First-principles data

## amorphous In-Ga-Zn oxide (In:Ga:Zn = 1:2:1), O atom (bonded to 4 In; 2.88 Å from the defect) at an O vacancy (charge +2; the missing O was bonded to 2 In and 1 Ga; nearest metals In at 2.4 Å, Ga at 2.6 Å, Ga at 2.8 Å, In at 3.0 Å and Ga at 3.2 Å)
HSE06 on r2SCAN geometries results
remark: such values missed their lab check; a learned potential made the glass
¹⁷O quadrupolar coupling constant C_Q: -2.74 MHz

## bixbyite In$_{2}$O$_{3}$ [Ia-3, No. 206], complex of substitutional fluorine on the oxygen site and substitutional nitrogen on the oxygen site (F$_{\mathrm{O}}$–N$_{\mathrm{O}}$), defect charge 0, C1 point symmetry
DFT (r2SCAN) results
average distance between the defect N atom and 4 neighboring In atoms: 2.137 Å
average distance between the defect F atom and 3 neighboring In atoms: 2.264 Å
total spin magnetic moment: 0 μ_B

## In-Ga-Zn oxide (amorphous, 1:1:2 metal atomic ratio), O atom (bonded to 1 In, 1 Ga and 2 Zn; to 1 In, 1 Ga and 1 Zn without the defect; 2.85 Å from the defect) at an O vacancy (charge 0; the missing O was bonded to 2 Ga and 1 Zn; nearest metals Ga at 1.4 Å, Ga at 1.4 Å, Zn at 2.1 Å, In at 3.1 Å and Zn at 3.2 Å)
LAK on r2SCAN geometries results
remark: such values missed their lab check; a learned potential made the glass
¹⁷O quadrupolar coupling constant C_Q: 2.15 MHz

## the 180° domain wall on (21-30) in wurtzite Al0.917Y0.083N, an IDB* with a kink every 2½ cells, whose step moves those kinks, one random arrangement of 216 sites
PBEsol on r2SCAN+rVV10 geometries results
remark: not checked against measurements
areal energy density of the domain wall: 253 mJ/m²

## homogeneous gas reaction in which SiH3N(CH3)2 and AlCl3 swap ligands to yield SiH2ClN(CH3)2 and AlHCl2
transition-state theory with Eckart tunneling on CCSD(T)//ωB97X-D3(BJ) results
remark: not checked against measurements; the pair may be trapped as a complex
log₁₀ of the rate coefficient in cm³ molecule⁻¹ s⁻¹ at 100 °C in the high-pressure limit: -19.4
log₁₀ of the rate coefficient in cm³ molecule⁻¹ s⁻¹ at 200 °C in the high-pressure limit: -18.5
log₁₀ of the rate coefficient in cm³ molecule⁻¹ s⁻¹ at 300 °C in the high-pressure limit: -18.0
log₁₀ of the rate coefficient in cm³ molecule⁻¹ s⁻¹ at 400 °C in the high-pressure limit: -17.6

## dissociative electron attachment to gas-phase GeOBr$_{2}$ yielding Br⁻ and GeOBr
r2SCAN-D4//ωB97X-D3(BJ) results
remark: not checked against measurements
thermochemical threshold at 0 K: -0.61 eV

## gaseous Re(OH)4⁻, triplet, anion of: tetrahydroxorhenium
B2GP-PLYP-D3(BJ)//ωB97X-D3(BJ) results
remark: a ground state's spin is unsure
relative electronic energy of the quintet state (triplet = 0): 0.07 eV

## regular Si-O bond near the interface of SiO2 on Si0.75Ge0.25(001) strained to Si, 0.6 Å into the Si0.75Ge0.25 from interface 1, total charge 0, reaction: Si-O + H2 → Si-H + H-O
HSE06 + transition-state theory with a kT/h prefactor results
remark: one path at one site in one model; the reactants have a lower arrangement; not checked against measurements
lg(k$_{f}$/s⁻¹), ZPE-corrected, at 125 °C: -15.6
lg(k$_{f}$/s⁻¹), ZPE-corrected, at 400 °C: -3.7

## pristine (100) surface of TiN, reaction MoCl5 → MoCl5* (between the inhibitors) at a full inhibitor layer of methanethiol (bound by MeSH → CH3S* + ½ H2; 6.2 per nm²), less one molecule per cell,, lateral cell area: 1.78 nm²
optB88-vdW//r2SCAN+rVV10 results
remark: not checked against measurements; the top may be a constrained point on the way into the layer
apparent barrier (transition state vs. separated reactants): -1.28 eV

## Mg2Cu [Fddd], with a the shortest axis and c the longest
DFT (r2SCAN) results
remark: not checked against measurements
(ρ₀λ)_a, constant mean free path: 12.0 ×10⁻¹⁶ Ω m²
b-axis ρ₀λ figure of merit in the constant-mean-free-path approximation: 13.9 ×10⁻¹⁶ Ω m²
ρλ along the c axis at constant λ: 17.1 ×10⁻¹⁶ Ω m²
product of bulk resistivity and electron mean free path, averaged over current directions, with constant mean free path: 14.1 ×10⁻¹⁶ Ω m²

## unsupported 6-cation-layer (001) slab cleaved from ferroelectric o-HfO$_{2}$ (Pca21), polar axis along c, NH substituted for O, 2 per face per 26 Å² cell, face polarity as cut
one-shot HSE06 on r2SCAN+rVV10 orbitals and geometries results
remark: not checked against measurements
parent-crystal ΔE vs. bulk monoclinic (P21/c): 71.9 meV per cation

## HF$_{2}$⁻-induced splitting of the Si–N bond of the water-solvated silicon nitride cluster Si(NH$_{2}$)$_{2}$F-NHSiH$_{3}$, plus 2 explicit H2O, etchant conc. 1 M, proceeding associatively
ωB97M-V/SMD//B3LYP-D4 results
remark: this method missed its lab check
electronic energy of the product complex relative to the isolated reactants: -121.8 kJ mol⁻¹

## 4H-SiC(0001), with one H on each top Si atom, after adsorbing 8.1 H per nm², reaction 1/2 H2(g) → H(surface), lateral cell area of 0.98 nm²
r2SCAN+rVV10 results
remark: this method missed its lab check on metals; a rebuilt layer, which a real surface needn't reach; on the hexagonally stacked one of this polytype's two terraces
mean ΔE$_{rxn}$ from zero up to this coverage: 0.16 eV
mean differential reaction energy over the coverage step from 6.1 per nm² to this coverage: 0.04 eV

## intermediate in the gas-phase formation of NbH(CH$_{3}$)$_{3}$Cl and BH$_{2}$Cl from Nb(CH$_{3}$)$_{3}$Cl$_{2}$ and BH$_{3}$ via ligand exchange, 2S+1 = 1, both reactant-side and product-side bonds present
ωB97X-D3(BJ) results
S − S(separated reactants) at 298 K and 1 bar: -172.7 J/(mol K)
d(Nb–B) of the additional bond between the reactants: 2.33 Å
order of the additional niobium-boron bond between the two reacting species from Mayer analysis: 0.44
d(Nb–H) of the additional bond between the reactants: 2.01 Å
order of the additional niobium-hydrogen bond between the two reacting species from Mayer analysis: 0.27
sum of Hirshfeld charges on the atoms of the first reactant: 0.12 e

## amorphous In-Ga-Zn oxide (In:Ga:Zn = 2:1:2), Zn atom (bonded to 4 O; 3.86 Å from the defect) at an O vacancy holding one H (charge -1; as H on metal; the missing O was bonded to 3 In and 1 Ga; nearest metals Ga at 1.6 Å, In at 2.2 Å, In at 2.4 Å, In at 2.5 Å and Ga at 3.4 Å)
DFT (r2SCAN) results
remark: such values missed their lab check; a learned potential made the glass; the structure isn't a minimum in HSE06; it may ionize in a larger cell; metals trap two of the electrons, and in HSE06 such forms are almost never as stable as charge +1
⁶⁷Zn NQCC (C_Q): -31.7 MHz
EFG tensor asymmetry: 0.61

## LaRh2P2 [P4/nmm], r2SCAN structure
r2SCAN + SOC results
areal ballistic conductance for transport normal to the (001) plane: 0.257 ×10¹⁵ S/m²
areal ballistic conductance for transport normal to the (100) plane: 0.449 ×10¹⁵ S/m²
areal ballistic conductance for transport normal to the (110) plane: 0.435 ×10¹⁵ S/m²
areal ballistic conductance for transport normal to the (101) plane: 0.427 ×10¹⁵ S/m²
areal ballistic conductance for transport normal to the (111) plane: 0.421 ×10¹⁵ S/m²

## TiSi$_{2}$ [Fddd, No. 70], suspended (111)-oriented film, 0.87 nm in thickness,, a < b < c, 14 atomic layers thick, both surfaces Si-terminated, cut 0.28 Å above the next Si plane
DFT (r2SCAN) results
remark: not checked against measurements; partly reconstructed from the ideal cut
E − E$_{bulk}$ per atom (0 K, μ of excess atoms set to that of diamond-cubic Si): 0.400 eV atom⁻¹
E$_{excess}$/A$_{nominal}$ at 0 K (surplus atoms vs. diamond Si): 1.99 J/m^2

## reaction TaH2(Cp)* → TaH(Cp)* + H* on N-terminated ε-TaN(10-11)
harmonic transition-state theory on rev-vdW-DF2 results
remark: this method missed its lab check on barriers; the barrier may be too low, as DFT didn't follow the whole path
log10 of the forward rate coefficient in s⁻¹ at 200 °C: 7.4
log10 of the forward rate coefficient in s⁻¹ at 300 °C: 8.5
log10 of the forward rate coefficient in s⁻¹ at 400 °C: 9.2
log10 of the reverse rate constant in s⁻¹ at 300 °C, per site at unit coverages: 7.9

## aqueous cleavage of the Si-O bond of Si(OH)-O at a corner of the cube Si8O12, whose other corners bear H (a cluster model of SiO2) by HF, plus 3 explicit H2O, etchant conc. 1 M, proceeding associatively
ωB97M-V/C-PCM//B3LYP-D4 results
remark: this method missed its lab check; the change with temperature is unreliable
log10 of the Eyring rate constant per bond (s⁻¹) at 80 °C and 1 M etchant: 1.6

## the reaction CH3CH* → CH3* + CH* on Si-terminated Mo3Si(110)
harmonic transition-state theory on optB88-vdW//rev-vdW-DF2 results
remark: the same calculation in rev-vdW-DF2 missed its lab check on barriers
log10 of the forward rate coefficient in s⁻¹ at 200 °C: -1.0
log10 of the forward rate coefficient in s⁻¹ at 300 °C: 1.4
log10 of the forward rate coefficient in s⁻¹ at 400 °C: 3.1
log10 of the reverse rate constant in s⁻¹ at 300 °C, per site at unit coverages: -0.3

## C2/m CuAl(001), Al termination, smooth bare surface, cut with its top layer 0.22 Å above the next (Al) layer, termination variant 1, 146 Å² surface cell, cell with β = 125°
DFT (r2SCAN) results
remark: the bare face reconstructs in this cell
first interlayer spacing relaxation (negative if contracted): -98.5 %

## Mo(NH)Cl$_{4}$(ad) → Mo(NH)Cl$_{3}$(ad) + Cl(ad) on β-Mo$_{2}$N(001) (Mo/N-terminated)
harmonic transition-state theory on RPBE//rev-vdW-DF2 results
remark: the program warned about an electronic state
log10 of the reverse rate constant in s⁻¹ at 300 °C, per site at unit coverages: 6.1

## the gas-phase dissociative ionization e⁻ + SnMe3(CH2Ph) → SnMe3 + CH2Ph⁺ + 2 e⁻
r2SCAN-D4//ωB97X-D3(BJ) results
remark: not checked against measurements
thermochemical threshold at 0 K: 9.57 eV

## cyclo[C(CCH3)CHCH(O)CHCH] adsorbed on Ru(10-11)
r2SCAN+rVV10//rev-vdW-DF2 results
remark: the same calculation in rev-vdW-DF2 missed its lab check
formation energy E$_{f}$ with respect to gaseous CH$_{4}$, H$_{2}$O and H$_{2}$: 5.94 eV